Within r2SCAN+SOC, a neutral Si vacancy (VSi) (site 6 of 7) in Si7C4Ge3 in P1 (cell size N_atoms = 28) (remark: doubtful: the cell, or its vacuum, may be too small for this result) is found to have an electronic density of states near the Fermi level (within about 0.4 eV) of 0.179 states/eV per atom.
Pt-site Au (AuPt) (site 3 of 4) in Sn2Pt9Hf in P4/mmm (1 out of 36) was studied in GGA-PBEsol, where its electronic density of states near the Fermi level (within about 0.4 eV) equals 0.281 states/eV per atom.
Within r2SCAN+rVV10, a neutral Ni vacancy (next to 9 Ni and 2 P) in LaNi8P2 in C2/m (33-atom cell) is found to have an electronic density of states near the Fermi level (within about 0.4 eV) of 0.746 states/eV per atom.
ZnCuRhY3Mg3 in P3 was studied in HSE, where its electronic density of states near the Fermi level (within about 0.4 eV) equals 0.658 states/eV per atom.
Within HISS, Nb3Rh in Pm-3n is found to have an electronic density of states near the Fermi level (within about 0.4 eV) of 0.487 states/eV per atom.
Within BLYP, AlAg5La6 in Cmmm is found to have an electronic density of states near the Fermi level (within about 0.4 eV) of 1.074 states/eV per atom.
Within DFT-LDA, Hf3Ba3As5P in Cm is found to have an electronic density of states near the Fermi level (within about 0.4 eV) of 0.220 states/eV per atom.
Within rVV10, Te-site Sn (SnTe) in PtTe in R-3m (1 out of 14) is found to have an electronic density of states near the Fermi level (within about 0.4 eV) of 0.498 states/eV per atom.
Vanadium-site Ge (Ge_V) in CsCl-type RuV (doped with 25% germanium) was studied in DFT-LDA, where its electronic density of states near the Fermi level (within about 0.4 eV) equals 1.338 states/eV per atom, its net spin magnetic moment per cell equals 0.001 μ_B and its maximum local spin moment equals 0.000 μ_B.
W-site Fe (FeW) (6-fold site) in WNbS3Te in Pmm2 (doped with 25% iron) was studied in HISS, where its electronic density of states near the Fermi level (within about 0.4 eV) equals 0.217 states/eV per atom.
CoNb in P21/m was studied in HSE, where its electronic density of states near the Fermi level (within about 0.4 eV) equals 0.434 states/eV per atom.
A neutral O interstitial (O_i) in Ag2RhMg6 in P-3m1 (cell size N_atoms = 36) was studied in r²SCAN, where its electronic density of states near the Fermi level (within about 0.4 eV) equals 0.334 states/eV per atom.